Computed values

Within PET-OMAD-S+D3(BJ) (machine-learned potential), La5Y3Sb8 (R-3m, rhombohedral) is found to have a volume of 30.6 Å³/atom. delta′-NbN (+3.38% shear, axes [0001] and [1-100]) was studied in optB88-vdW, where its electronic DOS in a window of about ±0.2 eV centered on the Fermi energy equals 0.211 states/eV per atom, its average Fermi velocity equals 4.333 10⁵ m/s, its strain-induced change in total energy equals 7.593 meV per atom and its shear stress σs equals 6.663 GPa. Within vdW-DF-cx, ZnSnSSe (P6_3mc, hexagonal) (remark: doubtful: it includes the strain energy of another functional's geometry) is found to have a formation enthalpy of -0.39 eV atom⁻¹. Rh5Co (P4/mmm) (-3% uniaxial strain along [001]) was studied in DFT (PBEsol), where its volume equals 12.9 Å³/atom. UO3 (P6/mmm, hexagonal) was studied in rVV10, where its minimum optical phonon frequency ω_min at the Γ point (imaginary modes negative) equals -270.5 cm⁻¹, its energy at which optical absorption first reaches 10 per micrometre equals 1.546 eV, its reflectivity at 589 nm equals 41.09 %, its refractive index at a wavelength of 589 nm equals 4.123, its k (589 nm) equals 1.322 and its refractive index at a wavelength of 193 nm equals 1.234. Within HSE06 hybrid DFT, CdMn2SSe2 (Imm2, orthorhombic) (remark: not the ground state) is found to have a theoretical bandgap energy of 1.58 eV. Within TPSS, Ga3Al2As5 (I-4m2, tetragonal) is found to have a harmonic mean of the directional hole effective masses of 0.150 mₑ. Within r2SCAN meta-GGA, AgPd2Zn (P4/mmm, tetragonal) (P4/mmm symmetry prior to optimization) is found to have an incompressibility of 145 GPa. Hg2Mg4SeTe5 (P3m1) was studied in PBEsol+D3, where its theoretical Eg^dir equals 0.214 eV. Fr2PdF6 (Fm-3m, cubic) was studied in DFT (PBEsol), where its c44 equals 6.76 GPa, its Poisson's ratio (Hill) equals 0.330, its polycrystalline longitudinal elastic wave velocity vl equals 2.118 km/s, its speed of sound (shear waves, polycrystal) equals 1.068 km/s and its θD from elastic constants equals 129.1 K. Within N12, CrHfF6 (I4/mmm, tetragonal) (under an applied pressure of 9 GPa) is found to have a magnetic moment of 0.50 μB per atom. Fe3Pb2 (R-3m, rhombohedral) was studied in DFT (PBEsol), where its formation enthalpy equals 0.28 eV atom⁻¹. Within r2SCAN meta-GGA, NiAs-type NbS (P6_3/mmc, hexagonal) (starting from the NiAs-type structure) is found to have an incompressibility of 188 GPa. Within r2SCAN meta-GGA, Ga2Al3N4P (I-4m2, tetragonal) is found to have a volume of 12.2 Å³/atom. Hf3TaP4 (P3m1, trigonal) was studied in DFT (PBEsol), where its formation enthalpy equals -1.21 eV atom⁻¹. Within DFT (PBEsol), Sn3Ge2 (Imm2) (-0.5% uniaxial strain along [001]) is found to have a volume of 29.6 Å³/atom. Within r2SCAN meta-GGA, LaYbSe2S (Cmc2_1, orthorhombic) (+2.25% [010] uniaxial strain, lateral dimensions fixed) (remark: 4f levels left out) is found to have a harmonic mean of the directional hole effective masses of 0.535 mₑ, a strain-induced change in total energy of 3.665 meV per atom and a uniaxial stress (tension positive) of 2.045 GPa. Ti3NbFe2 (P4/mmm, tetragonal) was studied in SevenNet-0 (machine-learned potential), where its incompressibility equals 165 GPa. Within DFT-LDA, CaMg5InGa (C2/c, monoclinic) (constrained to the CaMg5AlGa lattice) is found to have an electronic DOS in a window of about ±0.4 eV centered on the Fermi energy of 0.349 states/eV per atom. Mg2Cd5STe6 (Cm, monoclinic) (uniaxial strain ∥ [010]: -1%) was studied in HSE06 hybrid DFT, where its theoretical Eg^dir equals 1.742 eV. Within DFT (PBEsol), CsVCl6 (F-43m, cubic) (remark: doubtful) is found to have a harmonic mean of the directional hole effective masses of 2.102 mₑ. Within DFT-LDA, IrSn2 (Fm-3m, cubic) (+0.75% (110) biaxial strain) is found to have a theoretical bandgap energy of 0.00 eV. When unstrained IrSn2 (Fm-3m) is measured, the band gap is 0 eV (a metal, no gap). Within r2SCAN meta-GGA, TaWFe4 (P-3m1) is found to have a formation enthalpy of 0.03 eV atom⁻¹. Within r2SCAN meta-GGA, LaY5Bi6 (C2/m, monoclinic) (uniaxial strain ∥ [100]: -0.8%) is found to have an electronic DOS in a window of about ±0.4 eV centered on the Fermi energy of 0.124 states/eV per atom, a strain-induced change in total energy of 0.508 meV per atom and a uniaxial stress (tension positive) of -0.592 GPa.